{"compound": "Sc4GeTe4", "space_group": "C2/m", "system": "(110) surface, 3.8 Å film", "method": "PET-MAD-S 1.6 (machine-learned potential)", "E_surf [J/m2]": 0.64}
{"compound": "(010)-oriented orthorhombic intermetallic V11Cr surface", "space_group": "Cmmm", "system": "12.5 Å film", "method": "PBEsol", "E_surf [J/m2]": 2.73}
{"compound": "hexagonal Hf4GaAsN2", "space_group": "P-6m2", "system": "neutral point defect Ga_Hf (site 2 of 2), 32-atom cell, from the pure elements", "method": "MS-PBEl", "remark": "doubtful: it includes the strain energy of another functional's geometry", "defect formation enthalpy ΔHf [eV]": 3.05}
{"compound": "KNa2Cu3P2", "space_group": "R-3m", "system": "Mg substituting for Na, 1 in 8", "method": "LDA", "remark": "doubtful: it includes the strain energy of another functional's geometry", "substitutional energy [eV]": 0.45}
{"compound": "TaWSi4", "space_group": "P4/mmm", "system": "(110) surface, 4.6 Å film", "method": "MS0", "N(E) within ~0.2 eV of EF [states/eV per atom]": 0.626}
{"compound": "tetragonal intermetallic V2WRh", "space_group": "P4/mmm", "method": "AM05", "N(E) within ~0.4 eV of EF [states/eV per atom]": 1.092}
{"compound": "MgMnO2", "space_group": "C2/m", "system": "neutral Mg vacancy, 32-atom cell", "method": "r2SCAN", "total magnetization of the cell [μB]": 2, "maximum local spin moment [μB]": 4.336}
{"compound": "tetragonal tantalum tungsten nitride (TaWN)", "space_group": "P4/nmm", "system": "(100) facet, 9.2 Å film", "method": "HSE06", "N(E) within ~0.2 eV of EF [states/eV per atom]": 0.398}
{"compound": "tetragonal intermetallic Sc4PdGa3", "space_group": "P4/mmm", "method": "PBEsol", "N(E) within ~0.2 eV of EF [states/eV per atom]": 0.448, "Hill-averaged shear modulus GH [GPa]": 37.60, "Young's modulus (Voigt–Reuss–Hill average) [GPa]": 99.42, "elastic constant C11 [GPa]": 116.1, "elastic constant C12 [GPa]": 85.24, "elastic constant C13 [GPa]": 81.48}
{"compound": "BaAgAlH6", "space_group": "F-43m", "system": "neutral Al interstitial, 36-atom cell, from the pure elements", "method": "r2SCAN", "remark": "doubtful: it includes the strain energy of another functional's geometry", "defect formation enthalpy ΔHf [eV]": 1.52}
{"compound": "cubic barium gadolinium oxide (BaGd2O4)", "space_group": "Fd-3m", "method": "TASK", "maximum local spin moment [μB]": 6.741}
{"compound": "tetragonal intermetallic Sc2TiPt9", "space_group": "P4/mmm", "system": "neutral point defect Va_Pt (site 3 of 4), 24-atom cell", "method": "PBEsol", "N(E) within ~0.4 eV of EF [states/eV per atom]": 0.511}